formula & symmetry & system & method & remark & substitution energy [eV] \\
\hline
rhombohedral Li2SrAg2P2 & R-3m, rhombohedral & Si substituting for P, on 1 of 8 sublattice sites & MS-B86bl & doubtful: it includes the strain energy of another functional's geometry & 1.29 \\
tetragonal Mo6PtNi & P4/mmm, tetragonal & Nb substituting for Mo (next to 8 Mo and 4 Ni), on 1 of 24 sublattice sites & SG4 & doubtful: it includes the strain energy of another functional's geometry & 0.00 \\
NaAlPb2O6 & R3 & Pd substituting for Na, 1 in 4 & DFT-r2SCAN & - & 3.34 \\
hexagonal BaCuSn & P-6m2, hexagonal & Co substituting for Cu, on 1 of 8 sublattice sites & DFT-PBEsol & - & 0.83 \\
rhombohedral Mn5Al8 & R3m, rhombohedral & As substituting for Al (next to 9 Al and 3 Mn), on 1 of 16 sublattice sites & MACE-MPA-0 (machine-learned potential) & - & 0.46 \\
A15 V3Pd & Pm-3n & Pt substituting for V, 1 in 24 & WC & doubtful: it includes the strain energy of another functional's geometry & -0.95 \\
hexagonal V5BGe3 & P63/mcm, hexagonal & Ti substituting for vanadium (8-fold site), on 1 of 20 sublattice sites & SCAN+rVV10 & doubtful: it includes the strain energy of another functional's geometry & -0.35 \\
hexagonal Ba4PdCuZn2 & P-6m2, hexagonal & Ga substituting for Zn (next to 3 Pd), on 1 of 8 sublattice sites & DFT-r2SCAN & - & -0.39 \\
tetragonal Cu2MnGeS4 & I-42m, tetragonal & Cd substituting for Cu, on 1 of 8 sublattice sites & DFT-PBEsol & - & 0.18 \\
Pd4AuCu3 & P4/mmm & Ni substituting for Cu (site 2 of 3), 1 in 12 & MACE-MPA-0 (machine-learned potential) & - & 0.38 \\
orthorhombic ordered Mg0.5Cd0.5S0.5Te0.5 & I212121, orthorhombic & P substituting for S, on 1 of 8 sublattice sites & r2SCAN+D3(BJ) & - & 2.97 \\
orthorhombic HfCrCo & Amm2, orthorhombic & Mn substituting for Co (next to 2 Co, 4 Cr and 6 Hf), on 1 of 12 sublattice sites & DFT-PBEsol & - & 0.15 \\
HfZr4NbN6 & P3m1 & H substituting for N (site 6 of 6), 1 in 18 & DFT-PBEsol & - & 1.89 \\
ZrPdSi & P31m & Ga substituting for Si (next to 6 Pd and 3 Zr), 1 in 9 & DFT-PBEsol & - & 0.64 \\
trigonal Cu2In3 & P-3m1, trigonal & Cd substituting for In (11-fold site), on 1 of 18 sublattice sites & PET-OMat-S (machine-learned potential) & - & -0.13 \\
orthorhombic Cu3SbTe4 & Pmn21, orthorhombic & Mo substituting for Sb, on 1 of 4 sublattice sites & MACE-MPA-0 (machine-learned potential) & - & 0.96 \\
tetragonal MgY4Ga3 & P4/mmm, tetragonal & Cd substituting for Mg, on 1 of 4 sublattice sites & r2SCAN+SOC & doubtful: it includes the strain energy of another functional's geometry & -0.59 \\
rhombohedral MgGeSn2O6 & R3, rhombohedral & Pb substituting for Sn (site 2 of 2), on 1 of 8 sublattice sites & DFT-r2SCAN & - & 2.62 \\
hexagonal MgYZn4 & P6/mmm, hexagonal & Sn substituting for Mg, on 1 of 6 sublattice sites & DFT-HSE06 & doubtful: it relaxed to a cell whose proportions differ from the given one's by over 8% & 0.20 \\
tetragonal Sr2SnO4 & P42/ncm, tetragonal & Ir substituting for Sn, on 1 of 4 sublattice sites & r2SCAN+rVV10 & - & 3.62 \\
hexagonal CaCuAs & P63/mmc, hexagonal & Te substituting for As, on 1 of 8 sublattice sites & DFT (LDA) & - & 0.68 \\
reidite (ZrSiO4) & - & In substituting for Si, on 1 of 10 sublattice sites & DFT (LDA) & doubtful: it includes the strain energy of another functional's geometry & 6.67 \\
monoclinic Ti3SnC & C2/m, monoclinic & Ta substituting for Ti (site 2 of 2), on 1 of 18 sublattice sites & GAM & doubtful: it includes the strain energy of another functional's geometry & 0.81 \\
tetragonal CoSn2 & I4/mcm, tetragonal & Sc substituting for Co, on 1 of 8 sublattice sites & DFT-PBEsol & - & -0.27 \\
cubic PtZn7 & Fm-3m, cubic & Ga substituting for Pt, on 1 of 4 sublattice sites & GAM & - & 1.40 \\
monoclinic CdZnSiO4 & Cm, monoclinic & Au substituting for Zn (3-fold site), on 1 of 4 sublattice sites & r2SCAN+D3(BJ)-ATM & - & 4.58 \\
MgPt7Sb2P2 & C2/m & Bi substituting for Sb, 1 in 8 & DFT-HSE06 & - & 0.29 \\
monoclinic ordered PbSe0.5Te0.5 & Pm, monoclinic & Sb substituting for Te (site 3 of 3), on 1 of 6 sublattice sites & SOGGA & - & 1.07 \\
IrO2 & Pa-3 & P substituting for O, 1 in 16 & r2SCAN+rVV10 & doubtful: it includes the strain energy of another functional's geometry & 1.79 \\
monoclinic Y4GeBi2Te & P2/m, monoclinic & As substituting for Te, on 1 of 4 sublattice sites & DFT-HSE06 & - & 0.10 \\
orthorhombic HfPtSi & Pnma, orthorhombic & As substituting for Si, on 1 of 8 sublattice sites & DFT-HSE06 & - & 0.75 \\
chalcopyrite-type ZnSnSb2 & - & Cr substituting for Sn, on 1 of 8 sublattice sites & DFT (LDA) & doubtful: it includes the strain energy of another functional's geometry & 3.21 \\